DFT (PBEsol) run on TiAl₃ (No. 139), D0_22 structure finished: lattice constant a = 3.817 Å, lattice constant c = 8.558 Å
HSE06 hybrid DFT run on polar orthorhombic (space group No. 29) Hf₀.₅Zr₀.₅O₂ with Mg on 3.12% of cation sites, compensating V_O on 1.56% and uncompensated V_O on 1.56% of O sites, relaxed lattice parameters and positions (zero stress), one Zr₁₆Hf₁₅MgO₆₂ SQS, no configurational averaging (remark: not checked against measurements) finished: lattice constant a = 5.235 Å, lattice constant b = 5.046 Å, lattice constant c = 5.078 Å
DFT (PBEsol) run on GaN with dual cation substitution by Ca (16.7%) and Si (16.7%) in the layered-hexagonal (h-BN-type) phase, layers held planar, wz (0001) in-plane lattice, ε_∥ = +2%, 1 SQS, Ga₃₂Ca₈Si₈N₄₈ (remark: not checked against measurements) finished: lattice constant a = 3.302 Å, lattice constant c = 4.835 Å
r2SCAN meta-GGA run on polar orthorhombic (Pca21) Hf₀.₅Zr₀.₅O₂ with Al on 6.25% of the cation sites and P on 6.25% of the cation sites, relaxed lattice parameters and positions (zero stress), one Hf₁₄Zr₁₄Al₂P₂O₆₄ SQS, no configurational averaging (remark: not checked against measurements) finished: lattice constant a = 5.282 Å, lattice constant b = 5.022 Å, lattice constant c = 5.089 Å
DFT (PBEsol) run on AlN with dual cation substitution by Mg (8.33%) and Ti (8.33%) in the layered-hexagonal (h-BN-type) phase, layers held planar, wz (0001) in-plane lattice, ε_∥ = +1%, 1 SQS, Al₄₀Mg₄Ti₄N₄₈ (remark: not checked against measurements) finished: lattice constant a = 3.187 Å, lattice constant c = 4.354 Å
DFT (PBEsol) run on rock salt AlN with Li on 16.7% of the cation sites and P on 16.7% of the cation sites, stress-free, one quasi-random Al32Li8P8N48 cell (remark: not checked against measurements) finished: lattice constant a = 4.066 Å
r²SCAN+rVV10 run on anatase TiO2 with 1 Pb for Ti and 2 Ta for Ti in 16 formula units, lowest arrangement found, stress-free, space group P1, the ideal anatase cell's axes a ≤ b (remark: not checked against measurements) finished: lattice constant a = 3.791 Å, lattice constant b = 3.800 Å, lattice constant c = 10.131 Å, volume per formula unit = 36.49 Å³, largest deviation of a cell angle from 90° = 0.3 degrees
r2SCAN meta-GGA run on wurtzite GaN with P on 2.08% of the anion sites, stress-free, Ga48PN47 cell (remark: not checked against measurements) finished: lattice constant a = 3.197 Å, lattice constant c = 5.209 Å
DFT (PBEsol) run on hexagonal Zn₀.₆₇Mg₀.₃₃O (layered, basal planes fixed flat) with 8.33% Na cation-site occupancy and a compensating O-site vacancy fraction of 4.17%, relaxed lattice parameters and positions (zero stress), one Zn₂₈Mg₁₆Na₄O₄₆ SQS, no configurational averaging (remark: not checked against measurements) finished: lattice constant a = 3.484 Å, lattice constant c = 4.362 Å
DFT (PBEsol) run on AlN with dual cation substitution by Mg (16.7%) and Si (16.7%) in the layered-hexagonal (h-BN-type) phase, layers held planar, wz (0001) in-plane lattice, ε_∥ = 0%, 1 SQS, Al₃₂Mg₈Si₈N₄₈ (remark: not checked against measurements) finished: lattice constant a = 3.126 Å, lattice constant c = 4.432 Å
r²SCAN+rVV10 run on GaN with dual cation substitution by Be (8.33%) and Ge (8.33%) in the layered-hexagonal (h-BN-type) phase, layers held planar, relaxed lattice parameters and positions (zero stress), one Ga₄₀Be₄Ge₄N₄₈ SQS, no configurational averaging (remark: not checked against measurements) finished: lattice constant a = 3.250 Å, lattice constant c = 4.750 Å
r2SCAN meta-GGA run on CdS (No. 186), wurtzite-type crystal structure finished: lattice constant a = 4.162 Å, lattice constant c = 6.763 Å